lithium iron phosphate [Pnma] / r2SCAN+U / density ρ 3.60 g/cm^3 / energy above the lowest-energy combination of other phases -15 meV/atom; vs experiment: density 3.6 g/cm³ (triphylite)
cobalt monoboride [I4_1/amd] / DFT-PBE / density ρ 7.41 g/cm^3 / energy above the lowest-energy combination of other phases 42 meV/atom / cohesion energy 5.99 eV/atom / N(EF) 0.72 per eV per atom; vs experiment: CoB (Pnma): density 7.25 g/cm³ (291 K)